monoclinic Al2 Ga1 P1 Sb2 (Cm), (010) face, film 4.2 angstroms in thickness | GGA-PBEsol | electron affinity 3.8 eV
tetragonal Ga1 In1 La2 (P4/mmm), (110) face, film 10.7 angstroms in thickness | GGA-PBEsol | density of states within about 0.2 eV of the Fermi level 0.883 states/eV per atom
Ti3AuC (Cmcm), neutral Ti-on-Au antisite, 30-atom cell, from the pure elements | GGA-PBEsol | formation energy 1.6 eV
Mn5Ir (P-62m), (10-10) surface, 15.1 Å film | MACE-MPA-0 (machine-learned potential) | surface energy 2.6 J/m2
tetragonal Ag1 Co1 Hf4 (P4/mmm), (110) face, film 8.9 angstroms in thickness | HSE | density of states within about 0.2 eV of the Fermi level 0.528 states/eV per atom | spin polarisation near the Fermi level -1.78 % | largest spin moment on one atom 1.658 μB
Hf3S2SeTe3 (Cm), neutral Te vacancy (site 3 of 3), 27-atom cell | HSE06+D3(BJ) | density of states within about 0.4 eV of the Fermi level 0.291 states/eV per atom
hexagonal Al1 In5 Mn6 Zr1 (P-6m2) | BEEF-vdW (remark: doubtful: it includes the strain energy of another functional's geometry) | formation energy 0.1 eV/atom
monoclinic Br4 K2 Sn1 (C2/m) | HSE | volume 36 Å³/atom